First-principles data

With LDA, we obtain for Sc2S2Te (Immm) (+3% isotropic strain within the (100) plane) a computed band gap of 0.59 eV.

With WC, we obtain for WSi2C3 (Imm2) (+1.5% [001] uniaxial strain, lateral dimensions fixed) a computed band gap of 0.00 eV.

Calculations on Cs2HgSnSe4 (I-4) with HSE06 yield a computed band gap of 1.77 eV.

Calculations on CaRhP (P63/mmc) (lattice fixed to that of CaAuP) with LDA yield a computed band gap of 0.00 eV.

With DD-PBE0+SOC, we obtain for Au2ZnSiS4 (Pmn21) a computed band gap of 2.39 eV.

Calculations on La2FeZnO6 (R-3) (at 5 gigapascals) with HSE06 (remark: doubtful) yield a computed band gap of 2.81 eV.

When SbSBr (SbSI type, Pnma) is measured, the band gap is 2.22 eV. With HSE06+D3, we obtain for SbSBr (C2/m) a computed band gap of 2.20 eV.

When TaN (ε, hexagonal, P-62m) at ambient pressure is measured, the band gap is 0 eV (a metal, no gap). With HISS, we obtain for ε-TaN (P-62m) (at 8 gigapascals) a computed band gap of 0.00 eV.

Calculations on BaPtH4 (Immm) with DD-PBE0 yield a computed band gap of 3.30 eV.

With HSE06, we obtain for ordered Cd0.5Zn1.5SiO4 (R-3m) a computed band gap of 3.92 eV.

Calculations on AuIrSe2 (R-3m) with vdW-DF-C09 yield a computed band gap of 0.49 eV.

Experimentally, unstrained CdAs2 (I4122) has a band gap of 1.0 eV (approximate value, crystalline). With PBEsol, we obtain for CdAs2 (I4122) (under biaxial strain of -3% in the (001) plane, other dimensions fixed) (remark: doubtful: the gap is so narrow that the bands may be crossed or inverted) a computed band gap of 0.13 eV.